Computed values

Calculations on GdPtAu (space group Imm2) with r2SCAN yield a maximum local magnetic moment of 7.06 μ_B, a spontaneous magnetization of 1.31 T, a Fermi-level spin polarization magnitude of 17 % and a FM stabilisation energy against the most favourable competing order of 7.7 meV per magnetic atom.
Calculations on aluminum orthoarsenate (space group F-43m) with PBE yield a ρ<sub>calc</sub> of 2.25 g/cm3 and an E<sub>coh</sub> of 5.07 eV/atom. In experiments on AlAsO4 (trigonal, P3121), the density is 3.25 g/cm³ (298 K).
Calculations on ScIBr<sub>2</sub> (space group C2/m) with rev-vdW-DF2 yield a net magnetization of 0.00 μ_B/atom.
With spin-polarised G₀W₀@r2SCAN (with PBE+U's spin-orbit coupling added), we obtain for wurtzite manganous oxide (start: r²SCAN) a r2SCAN+G0W0 band gap with SOC of 1.58 eV, a CBM exchange splitting Δ<sub>ex</sub> (G₀W₀/r²SCAN + SOC) of 0.00 eV and an energy of the lowest unoccupied d level above the conduction band minimum (G0W0 on r2SCAN, with SOC) of 3.06 eV.
With an independent-particle absorption spectrum (r2SCAN, shifted to HSE06's gap), we obtain for RbLaO2 (space group R-3m) (gap: HSE06, wavelength: 589, thickness: 500) a calculated absorption onset relative to the band gap of 0.06 eV, a n(589 nm) of 1.88 and a double refraction for 589 nm light of 0.088.
With PBE, we obtain for Mg3B2O2 (space group R-3m) a ρ<sub>calc</sub> of 3.09 g/cm3, a formation energy with respect to competing phases of 53 meV/atom, an E<sub>coh</sub> of 4.86 eV/atom and an electronic density of states at the Fermi level N(E<sub>F</sub>) of 0.11 per eV per atom.
Calculations on BaPd<sub>2</sub>Zn<sub>3</sub> (space group Cmcm) with r2SCAN yield an average volume per atom of 19.9 Å³ per atom.
With r2SCAN, we obtain for CrIr3 (space group P63/mmc) a net magnetization of 0.24 μ_B/atom.
Calculations on TiRh<sub>3</sub>H (space group Pm-3m) with r2SCAN yield a formation energy per atom of -0.57 eV/atom.
With r2SCAN, we obtain for Y2Sc3Cu5Ge5 (space group R3m) (no spin) a formation energy per atom of -0.70 eV/atom.
Calculations on Cs<sub>2</sub>NiSe<sub>2</sub> (space group P-1) with r2SCAN+rVV10 yield an average volume per atom of 33.3 Å³ per atom.
With r2SCAN+rVV10, we obtain for chalcopyrite In<sub>0.5</sub>Al<sub>0.5</sub>As a net magnetization of 0.00 μ_B/atom.
Calculations on UReB<sub>4</sub> (space group Pbam) (NSP calculation) with r2SCAN yield an average volume per atom of 10.2 Å³ per atom.
Calculations on Ni5Zr3Te6 (space group P31m) with r2SCAN+rVV10 yield a ρ<sub>calc</sub> of 7.39 g/cm3, a formation energy with respect to competing phases of 12 meV/atom, an E<sub>coh</sub> of 4.78 eV/atom and an electronic density of states at the Fermi level N(E<sub>F</sub>) of 0.06 per eV per atom.
Calculations on NaTiVO4 (space group P21) with r2SCAN+U yield a net magnetization of 0.00 μ_B/atom.
Calculations on Ca<sub>7</sub>Si<sub>2</sub>Sb<sub>2</sub> (space group R-3m) with HSE06 yield a calculated band gap of 1.23 eV.
With r2SCAN, we obtain for barium monosulfide (space group P6<sub>3</sub>/mmc) a formation energy per atom of -2.32 eV/atom. In the lab, BaS (NaCl type, Fm-3m) shows a formation enthalpy of -443.5 kJ/mol (298 K).
With PBE, we obtain for KBaNbSe<sub>4</sub> (space group P2<sub>1</sub>/m) (NSP calculation) an average volume per atom of 35.9 Å³ per atom.
With r2SCAN, we obtain for LaNb3O6 (space group R-3) a ρ<sub>calc</sub> of 5.54 g/cm3, an E<sub>coh</sub> of 6.82 eV/atom and an electronic density of states at the Fermi level N(E<sub>F</sub>) of 0.24 per eV per atom.
With r2SCAN, we obtain for V<sub>6</sub>RuSi (space group Pm-3) a K<sub>0</sub> of 222 GPa.
Calculations on ErMnC<sub>2</sub> (space group Amm2) with r2SCAN yield a formation energy per atom of -0.39 eV/atom.
With r2SCAN, we obtain for Co2FeTiS4 (space group Cm) a ρ<sub>calc</sub> of 3.71 g/cm3 and an E<sub>coh</sub> of 4.57 eV/atom.
Calculations on iron monoxide (space group P3<sub>1</sub>21) with r2SCAN+U yield a net magnetization of 0.00 μ_B/atom.
Calculations on NaHf<sub>2</sub>AsS<sub>3</sub> (space group P-1) with r2SCAN yield an average volume per atom of 23.7 Å³ per atom.